Calculated properties

- α-cristobalite SiO2(101) surface with 4.9 single silanol groups per nm², band of the symmetric C-H stretch of CH3 bonded to Si (3 modes per cell) at the reacting site before the step O-SiMe3* + SiH2Cl2 → O-SiH2Cl* + SiMe3Cl (earlier: SiMe3(NMe2) binds at O-H and loses NMe2 as HNMe2), cell covering 1.6 square nanometres: rev-vdW-DF2 (remark: such values missed their lab check in r2SCAN+rVV10) harmonic wavenumber (intensity-weighted mean) 2931 cm-1
- Ta2AlC (P63/mmc, #194), V_Al–B complex, B neighbouring 4 Al and 6 Ta, vacancy creation included, B dissolved from rhombohedral α-B, Al removed to its elemental phase: RPBE on rescaled r²SCAN geometries (remark: not checked against measurements) solution energy (without zero-point energy) 2.49 eV
- Si3N4(0001) (β phase) covered by NH2 at 6.0 per nm² and NH at 6.0 per nm², etch step (*N)2(*NH)Si(NH2) + HF(g) + H2O(g) → (*N)2SiF(NH2)···*NH2 + H2O(g) (HF adding across the Si-N back bond (to *NH), with H2O as the proton's relay), simulation cell with a 1.50 nm² cross-section parallel to the surface: transition-state theory on RPBE//r²SCAN+rVV10 (remark: r2SCAN+rVV10 missed its lab check on barriers; a lower path may exist; the products lie above the transition state) log10 of the rate constant of crossing the barrier in s⁻¹ (from the adsorbed state, 25 °C) -14.2, log10 of the rate constant of crossing the barrier in s⁻¹ (from the adsorbed state, 250 °C) -2.9, log10 of the rate constant of crossing the barrier in s⁻¹ (from the adsorbed state, 600 °C) 3.1
- gaseous SiMe2Cl, name: chlorodimethylsilicon: binary-encounter-Bethe (BEB) theory on G0W0 levels//ωB97X-D3(BJ) (remark: not checked against measurements) electron energy at the peak of the ionization cross section 66 eV
- bare InP(110) surface, O atom (in O3Ru; bonded to Ru, and to P and In of the surface) of reacted RuO4 (split into O3Ru (on In and P) and O (on In and P)), adsorbed at an areal density of 0.68/nm²: HSE06 ΔSCF on r²SCAN+rVV10 geometries (remark: its lab check passed, but had no case like this; other products may be lower) core-level O 1s binding energy (from the vacuum level of the adsorbate-free surface, calibrated to one measured line) 536.46 eV
- 4H-carborundum, chlorine incorporated on the carbon sublattice adjacent to scandium incorporated on the silicon sublattice, 4H polytype, charge +1, spin 1/2, on the quasi-cubic site of C and the quasi-cubic site of Si, about Cs symmetry, nucleus: Sc with 4 C at 2.06 to 2.36 Å and 1 Cl at 2.49 Å, part of the defect, 4.11 Å from the atom with the most spin: r²SCAN on HSE06 geometries net spin on the atom (in its Voronoi cell) 0.002 electrons
- aqueous [Ce(C3H6NO2)(H2O)7]²⁺, capped square antiprismatic, doublet, ligand bound by 1 amine N and 1 carboxyl O; ligand, in any protonation state: L-alaninate: ωB97M-V/SMD//B3LYP-D4 with no outer waters Wiberg bond order from Ce to the ligand's carboxyl O 0.44, Wiberg bond order from Ce to the ligand's amine N 0.34, lowest Wiberg bond order from Ce to water 0.26, highest Wiberg bond order from Ce to water 0.29
- thermal ALD of Mo5Si3 on Si-terminated Mo5Si3(110) from MoO2Br2, then Si3H8, doses: 10 Pa for 2 s then 100 Pa for 10 s, with 5 s purges: a mean-field microkinetic model on r²SCAN+rVV10//rev-vdW-DF2 (worse than guessing on published processes) (remark: this model missed its lab check; some by-products' volatility is assumed; saturation is unsure, as dense layers rebuild the surface; no growth of Mo5Si3, with solid SiO2 favoured; that may be false, as this functional puts deposition too far uphill) net Mo growth per cycle (100 °C) 0.00 atoms/nm², net Si growth per cycle (100 °C) 0.00 atoms/nm², net Mo growth per cycle (300 °C) 0.00 atoms/nm², net Si growth per cycle (300 °C) 0.00 atoms/nm², net Mo growth per cycle (400 °C) 0.00 atoms/nm², net Si growth per cycle (400 °C) 0.00 atoms/nm²